[optB86b-vdW] bilayer WSSe at the midpoint between AbA/BcB and AbA/CaC stacking (bottom layer S-W-Se, top layer Se-W-S, read upward), with -4% biaxial strain applied, stacking notation starts at the bottom, capitals mark anions (remark: not checked against measurements; sensitive to the choice of valence shells): total energy minus that of the AbA BcB stacking sequence = 11.48 meV per unit cell, interlayer spacing d (between the facing atomic planes) = 3.400 Å